{"compound": "Mg5MoRh6", "space_group": "Immm", "method": "r2SCAN", "imaginary part of the interband dielectric function at 3 eV": 16, "imaginary part of the interband dielectric function at 5 eV": 6.4}
{"compound": "Hf3Pd4As4", "space_group": "Pm", "method": "r2SCAN", "elastic tensor component C11 [GPa]": 177, "elastic tensor component C12 [GPa]": 106, "elastic tensor component C13 [GPa]": 91.0, "elastic tensor component C22 [GPa]": 201, "elastic tensor component C23 [GPa]": 114, "elastic tensor component C33 [GPa]": 247}
{"compound": "SrMgPd2In4", "space_group": "Amm2", "method": "r2SCAN", "abs. cross section per particle volume (small sphere in water, 400–700 nm) [μm²/μm³]": 18, "abs. cross section per particle volume (small sphere in water, 700–1350 nm) [μm²/μm³]": 4.5}
{"compound": "AgBiW2O8 (silver bismuth tungstate)", "space_group": "I-4", "method": "r²SCAN shifted to the HSE06 gap", "static refractive index n(0)": 2.21, "ε∞": 4.89, "refractive index at 589 nm": 2.28, "Δn (long-wavelength limit)": 0.071, "birefringence value (Δn) at λ = 589 nm": 0.085, "Abbe no.": 25}